{"compound": "formation of the Au(NH3)⁺/Cl⁻ ion pair in electron collisions with free AuCl(NH3) molecules", "method": "PBE0-D3(BJ)//ωB97X-D3(BJ)", "remark": "not checked against measurements", "0 K thermochemical limit for the reaction [eV]": 7.63}
{"compound": "the gas-phase dissociative electron attachment e⁻ + AsH2(OSiMe3) → AsH(OSiMe3)⁻ + H", "method": "B2GP-PLYP-D3(BJ)//ωB97X-D3(BJ)", "remark": "not checked against measurements", "0 K thermochemical limit for the reaction [eV]": 1.76}
{"compound": "the gas-phase dissociative electron attachment e⁻ + RuCl(NH2) → RuCl + NH2⁻", "method": "B2GP-PLYP-D3(BJ)//ωB97X-D3(BJ)", "remark": "not checked against measurements", "0 K thermochemical limit for the reaction [eV]": 2.40}
{"compound": "gas-phase dissociative electron attachment e⁻ + Ti(NCO)(OMe)3 → Ti(NCO)(OMe)2⁻ + OCH3", "method": "PBE0-D3(BJ)//ωB97X-D3(BJ)", "remark": "not checked against measurements; a ground state's spin is unsure", "0 K thermochemical limit for the reaction [eV]": 3.18}
{"compound": "formation of the SiHBr⁺/Cl⁻ ion pair in electron collisions with free SiHClBr molecules", "method": "PBE0-D3(BJ)//ωB97X-D3(BJ)", "remark": "not checked against measurements", "0 K thermochemical limit for the reaction [eV]": 8.85}
{"compound": "gas-phase DEA pathway of CF2CFCF2 with C2F3⁻ as the ionic fragment and CF2 as the neutral fragment", "system": "parent molecule: pentafluoroallyl radical", "method": "r²SCAN-D4//ωB97X-D3(BJ)", "remark": "not checked against measurements", "0 K thermochemical limit for the reaction [eV]": 1.43}
{"compound": "gas-phase dissociative ionization e⁻ + HNEt2 → NEt2 + H⁺ + 2 e⁻", "system": "parent molecule: diethylamine", "method": "CCSD(T)//ωB97X-D3(BJ)", "0 K thermochemical limit for the reaction [eV]": 17.57}
{"compound": "gas-phase DEA pathway of Zn(SiCl3)Cl with ZnCl⁻ as the ionic fragment and SiCl3 as the neutral fragment", "method": "ωB97M-V//ωB97X-D3(BJ)", "remark": "not checked against measurements", "0 K thermochemical limit for the reaction [eV]": 0.95}
{"compound": "e + WF5(NH2) → NH2 + WF5+ + 2e (dissociative ionization, gas phase)", "method": "ωB97M-V//ωB97X-D3(BJ)", "remark": "not checked against measurements", "0 K thermochemical limit for the reaction [eV]": 12.41}
{"compound": "gas-phase dissociative ionization e⁻ + IrMe(CO)4 → IrMe(CO)3 + CO⁺ + 2 e⁻", "method": "B2GP-PLYP-D3(BJ)//ωB97X-D3(BJ)", "remark": "not checked against measurements", "0 K thermochemical limit for the reaction [eV]": 15.00}
{"compound": "dissociative ionization of gas-phase WOF4(AsH3) by electron impact to give WF4(AsH3)⁺ + O + 2e⁻", "method": "ωB97M-V//ωB97X-D3(BJ)", "remark": "not checked against measurements", "0 K thermochemical limit for the reaction [eV]": 14.70}
{"compound": "the gas-phase ion-pair formation e⁻ + IrCl(CO) → IrCl⁻ + CO⁺ + e⁻", "method": "B2GP-PLYP-D3(BJ)//ωB97X-D3(BJ)", "remark": "not checked against measurements; a ground state's spin is unsure", "0 K thermochemical limit for the reaction [eV]": 14.88}
{"compound": "gas-phase dissociative ionization e⁻ + tBuNH2 → tBu + NH2⁺ + 2 e⁻", "system": "parent molecule: tert-butylamine", "method": "ωB97M-V//ωB97X-D3(BJ)", "0 K thermochemical limit for the reaction [eV]": 14.70}
{"compound": "gas-phase dissociative electron attachment e⁻ + Rh(Me-amd)(CO) → Rh(CO)⁻ + Me-amd", "system": "Me-amd: N,N'-dimethylacetamidinato", "method": "B2GP-PLYP-D3(BJ)//ωB97X-D3(BJ)", "remark": "not checked against measurements", "0 K thermochemical limit for the reaction [eV]": 1.79}
{"compound": "gas-phase ion-pair formation e⁻ + HfCp(OH) → Hf(OH)⁺ + Cp⁻ + e⁻", "method": "PBE0-D3(BJ)//ωB97X-D3(BJ)", "remark": "not checked against measurements", "0 K thermochemical limit for the reaction [eV]": 9.02}
{"compound": "gas-phase dissociative ionization e⁻ + NiCl2(cod) → NiCl(cod) + Cl⁺ + 2 e⁻", "system": "cod: 1,5-cyclooctadiene", "method": "PBE0-D3(BJ)//ωB97X-D3(BJ)", "remark": "not checked against measurements; the double hybrid and the other functionals disagree", "0 K thermochemical limit for the reaction [eV]": 15.66}
{"compound": "gas-phase DEA pathway of HC3N with C2H⁻ as the ionic fragment and CN as the neutral fragment", "system": "parent molecule: cyanoacetylene", "method": "PBE0-D3(BJ)//ωB97X-D3(BJ)", "remark": "not checked against measurements", "0 K thermochemical limit for the reaction [eV]": 3.90}
{"compound": "dissociative electron capture by gaseous InHF2 to give InHF + F⁻", "method": "B2GP-PLYP-D3(BJ)//ωB97X-D3(BJ)", "remark": "not checked against measurements", "0 K thermochemical limit for the reaction [eV]": 1.36}
{"compound": "gas-phase reaction e + CF3NF2 → NF2⁺ + CF3 + 2e", "system": "parent molecule: pentafluoromethylamine", "method": "r²SCAN-D4//ωB97X-D3(BJ)", "0 K thermochemical limit for the reaction [eV]": 14.06}
{"compound": "formation of the HfCl3⁺/Cl⁻ ion pair in electron collisions with free HfCl4 molecules", "method": "ωB97M-V//ωB97X-D3(BJ)", "remark": "not checked against measurements", "0 K thermochemical limit for the reaction [eV]": 9.42}
{"compound": "the gas-phase dissociative ionization e⁻ + Hf(EtCp)(NMe2)3 → Hf(EtCp)(NMe2)2 + NMe2⁺ + 2 e⁻", "method": "PBE0-D3(BJ)//ωB97X-D3(BJ)", "remark": "not checked against measurements; a ground state's spin is unsure; the ion is taken intact, though it has a lower isomer", "0 K thermochemical limit for the reaction [eV]": 12.38}
{"compound": "gas-phase dissociative ionization e⁻ + P(tBu)Cl2 → PCl2⁺ + tBu + 2 e⁻", "method": "B2GP-PLYP-D3(BJ)//ωB97X-D3(BJ)", "remark": "not checked against measurements", "0 K thermochemical limit for the reaction [eV]": 11.33}
{"compound": "gas-phase dissociative electron attachment e⁻ + HfCl3(dmp) → HfCl2(dmp)⁻ + Cl", "system": "dmp: 3-dimethylaminopropyl", "method": "PBE0-D3(BJ)//ωB97X-D3(BJ)", "remark": "not checked against measurements", "0 K thermochemical limit for the reaction [eV]": 4.86}
{"compound": "gas-phase dissociative ionization e⁻ + W(iPr)Cl5 → WCl5 + iPr⁺ + 2 e⁻", "method": "r²SCAN-D4//ωB97X-D3(BJ)", "remark": "not checked against measurements", "0 K thermochemical limit for the reaction [eV]": 8.19}